First-principles data

intermetallic LaLuZrGa2 (I-4m2), at 2 GPa by AM05 => density of states within about 0.2 eV of the Fermi energy 0.997 states/eV per atom
dysprosium cobalt silicide DyCoSi (P4/nmm) by MS0 => density of states within about 0.2 eV of the Fermi energy 1.612 states/eV per atom, spin polarization near EF -63.22 %, maximum local spin moment 4.784 μB